We ran r2SCAN on La2YRh (space group Pnma) and found that its EFG tensor eigenvalue Vzz for Rh is 9.28 ×10²¹ V/m² and its EFG asymmetry parameter η at the Rh site is 0.44.

When Cu2 Ga4 Mg3 (space group No. 12) is calculated with r2SCAN, the number of electrons in occupied 3d states per Cu atom is 9.8, the occupied Cu 3d band centre relative to EF is -3.45 eV, the number of electrons in occupied 4s states per Ga atom is 1.3, the occupied Ga 4s band centre relative to EF is -6.68 eV, the number of electrons in occupied 4p states per Ga atom is 2.9 and the occupied Ga 4p band centre relative to EF is -3.30 eV.

We ran HSE06 on K4PbNp3O12 (space group Im-3m) and found that its calculated E_gap is 2.9 eV.

We ran HSE06 on Be1 Cl6 Na4 (space group No. 9) and found that its calculated E_gap is 6.5 eV.